Simulation summary

antifluorite Rh₂P(111) on top of hexagonal NiAs(101̄1) by r2SCAN+rVV10 => W_sep 2.71 J m⁻², shortest film–substrate distance 2.20 angstrom, CPD 0.02 eV
P21/m Zn3Mo2O9(001) on Cmcm Gd3NbO7(010) by r2SCAN+rVV10 => W_sep 1.67 J m⁻², shortest film–substrate distance 1.92 angstrom, interface dipole Δ 0.98 eV
tetragonal CuAl₂(101) on top of trigonal SrZn₂P₂(101̄1) by r2SCAN+rVV10 (remark: this method failed a lab check: work of separation) => W_sep 0.99 J m⁻²
tetragonal W₂B(101) on top of monoclinic NbAs₂(101̄) by r2SCAN+rVV10 => W_sep 2.96 J m⁻², shortest film–substrate distance 2.35 angstrom, CPD -0.66 eV
tetragonal BaZrN₂(001) on top of cubic IrP₃(100) by r2SCAN+rVV10 => W_sep 1.00 J m⁻², shortest film–substrate distance 3.26 angstrom, interface dipole Δ -3.58 eV
NiAl(110)–B-ended TaB₂(0001) interface by r2SCAN+rVV10 => W_sep 3.02 J m⁻², work of adhesion (limited to the metal's work of cohesion) 3.02 J m⁻², contact angle (CA) 59 deg, interfacial distance 1.78 angstrom
orthorhombic InSbS₃(001) on top of antifluorite K₂Te(111) by r2SCAN+rVV10 => W_sep 0.20 J m⁻², shortest film–substrate distance 3.15 angstrom, interface dipole Δ 0.86 eV
cubic Li₂S(111) on top of hexagonal InN(101̄0) by r2SCAN+rVV10 => W_sep 0.87 J m⁻², shortest film–substrate distance 1.94 angstrom, interface dipole Δ -1.69 eV
R-3c Fe2O3(01-12) on Pmc21 AlInN2(010) [wurtzite (10-10)] by r2SCAN+rVV10 => W_sep 1.42 J m⁻², shortest film–substrate distance 2.04 angstrom, interface dipole Δ 0.37 eV
tetragonal Ni₂B(101) on top of hexagonal InGaO₃(101̄0) by r2SCAN+rVV10 (remark: this method failed a lab check: work of separation) => W_sep 1.41 J m⁻²
trigonal Ho₂O₂Se(011̄1) on top of cubic AgBr(111) by r2SCAN+rVV10 => W_sep 0.68 J m⁻², shortest film–substrate distance 2.25 angstrom, interface dipole Δ -0.08 eV
γ-Sr₂GeSe₄(100) on top of tetragonal HfO₂(001) by r2SCAN+rVV10 => W_sep 0.56 J m⁻², shortest film–substrate distance 2.45 angstrom, interface dipole Δ -1.50 eV